First-principles data

At the DFT (PBE) level, ordered Ge0.125Si0.875 in P-4m2 (-1% biaxial strain in the (001) plane) shows a unit-cell parameter a of 3.858 angstrom, a lattice parameter c of 11.09 angstrom, a D_calc of 2.709 g/cc, a mean nearest-neighbour distance of 2.370 angstrom, a shortest Si–X distance (X in the first shell) of 2.363 angstrom and a distance from silicon to the furthest atom in its first coordination sphere of 2.404 angstrom.
At the DFT (PBEsol) level, SrBaTi2O6 in P4/mmm shows a unit-cell parameter a of 3.931 angstrom, a lattice parameter c of 7.859 angstrom, a D_calc of 5.697 g/cc, a mean nearest-neighbour distance of 2.117 angstrom, a shortest Ba–X distance (X in the first shell) of 2.780 angstrom and a distance from barium to the furthest atom in its first coordination sphere of 2.822 angstrom.
According to PBE+D3(BJ), W2TiReS8 in P3m1 (+1% uniaxial strain along [11-20]) has a unit-cell parameter a of 3.196 angstrom, a lattice parameter c of 23.68 angstrom, a D_calc of 6.760 g/cc, a mean nearest-neighbour distance of 2.401 angstrom, a shortest Ti–X distance (X in the first shell) of 2.390 angstrom and a distance from titanium to the furthest atom in its first coordination sphere of 2.413 angstrom.
At the DFT (LDA) level, AgCu5Cl6 in P3m1 shows a unit-cell parameter a of 3.674 angstrom, a lattice parameter c of 19.03 angstrom, a D_calc of 4.762 g/cc, a mean nearest-neighbour distance of 2.254 angstrom, a shortest Cl–X distance (X in the first shell) of 2.219 angstrom and a distance from chlorine to the furthest atom in its first coordination sphere of 2.435 angstrom.
At the DFT (PBEsol) level, ScVZn2 in P4/mmm (spins ferromagnetic) shows a unit-cell parameter a of 3.222 angstrom, a lattice parameter c of 6.033 angstrom, a D_calc of 6.008 g/cc and a mean nearest-neighbour distance of 2.687 angstrom.
According to PBE+U, Ba2YNi3O7 in Pmmm has a unit-cell parameter a of 3.865 angstrom, a unit-cell edge length b of 3.986 angstrom and a lattice parameter c of 11.49 angstrom.
According to DFT (PBE), AuO2Cl in Cmcm (at 1.5 GPa) has a unit-cell parameter a of 3.012 angstrom, a unit-cell edge length b of 11.85 angstrom, a lattice parameter c of 7.620 angstrom, a D_calc of 6.454 g/cc, a mean nearest-neighbour distance of 2.222 angstrom and a mean distance between the oxygen site and the 3 closest atoms of 1.982 angstrom.
According to DFT (PBEsol), In2GaAlO4 in P-3m1 has a unit-cell parameter a of 2.948 angstrom, a lattice parameter c of 12.99 angstrom, a D_calc of 6.626 g/cc and a mean nearest-neighbour distance of 2.041 angstrom.